Simulation summary

At the DFT-r2SCAN level, GaInO<sub>3</sub> (space group R3c) ((11-20)-plane biaxial strain: +1.6%, cell clamped out of plane) shows an energy relative to the unstrained cell of 6.480 meV/atom and a mean in-plane stress, positive in tension of 6.013 GPa. According to PET-OMat-S (machine-learned potential), Ni6GeSi (space group P4/mmm) (-2.4% biaxial strain in the (001) plane) has an energy relative to the unstrained cell of 13.12 meV/atom and a mean in-plane stress, positive in tension of -8.326 GPa. At the WC level, L12 FeNi<sub>3</sub> (+1% uniaxial deformation along [001]) (remark: doubtful: it includes the strain energy of another functional's geometry) shows an energy relative to the unstrained cell of 0.467 meV/atom. According to PET-OMat-S (machine-learned potential), Fe<sub>5</sub>Ni<sub>3</sub> (space group C2) (-1.5% uniaxial deformation along [010]) has an energy relative to the unstrained cell of 1.086 meV/atom and a uniaxial stress, positive in tension of -2.053 GPa. According to PET-OMat-S (machine-learned potential), ordered SnS<sub>1.25</sub>Se<sub>0.75</sub> (space group Cm) ((001)-plane biaxial strain: -1%) has an energy relative to the unstrained cell of 1.384 meV/atom and a mean in-plane stress, positive in tension of -0.894 GPa. At the PET-MAD-S 1.6 (machine-learned potential) level, TaTiCN (space group P4/mmm) (+1.8% shear strain between [001] and [100]) shows an energy relative to the unstrained cell of 1.386 meV/atom and a shear stress of 2.402 GPa. At the MACE-MPA-0+D3(BJ) (machine-learned potential) level, ordered Ga<sub>1.5</sub>Al<sub>0.5</sub>O<sub>3</sub> (space group R3) (+2.4% [1-100] uniaxial strain, lateral dimensions fixed) shows an energy relative to the unstrained cell of 6.384 meV/atom and a uniaxial stress, positive in tension of 8.725 GPa. According to DFT (LDA), a two-dimensional (2D) nanosheet of MoTe<sub>2</sub> (uniaxially strained in-plane by +4.5%, normal to a shortest lattice vector) has an energy relative to the unstrained cell of 18.12 meV/atom and a uniaxial stress, positive in tension of 3.565 N/m. According to DFT-PBEsol, AlAs<sub>6</sub>Ga<sub>3</sub>In<sub>2</sub> (space group Cm) (+2% [100] uniaxial strain, lateral dimensions fixed) has an energy relative to the unstrained cell of 3.565 meV/atom and a uniaxial stress, positive in tension of 2.365 GPa. At the DFT-PBEsol level, Sr2Pb2ZrSnTi2O12 (space group I4mm) (-3% biaxial strain in the (110) plane) shows an energy relative to the unstrained cell of 23.70 meV/atom and a mean in-plane stress, positive in tension of -10.30 GPa. At the DFT-PBE level, ordered CdSe<sub>0.2</sub>Te<sub>0.8</sub> (space group R3m) ((0001)-plane biaxial strain: -0.8%) shows an energy relative to the unstrained cell of 0.968 meV/atom and a mean in-plane stress, positive in tension of -0.539 GPa. According to rigid-ion Morse (force field), CoMgO<sub>2</sub> (space group Pmn2<sub>1</sub>) ((010)-plane biaxial strain: +2%, cell clamped out of plane) has an energy relative to the unstrained cell of 7.088 meV/atom and a mean in-plane stress, positive in tension of 4.541 GPa. At the DFT-PBEsol level, Cl<sub>3</sub>KNa<sub>2</sub> (space group Immm) (+2% uniaxial deformation along [100]) shows an energy relative to the unstrained cell of 0.598 meV/atom and a uniaxial stress, positive in tension of 0.574 GPa. According to DFT-PBE, ordered In<sub>0.25</sub>Ga<sub>0.75</sub>Sb (space group P-43m) ((111)-plane biaxial strain: -1.5%) has an energy relative to the unstrained cell of 4.760 meV/atom and a mean in-plane stress, positive in tension of -1.528 GPa. According to WC, AsBiFe<sub>2</sub>K (space group I4mm) ((100)-plane biaxial strain: +1.5%) (remark: doubtful) has an energy relative to the unstrained cell of -0.239 meV/atom. According to PET-OMAD-S (machine-learned potential), Hf3ZrO8 (space group Amm2) (+1.5% biaxial strain in the (010) plane, other dimensions held) has an energy relative to the unstrained cell of 5.845 meV/atom and a mean in-plane stress, positive in tension of 5.520 GPa.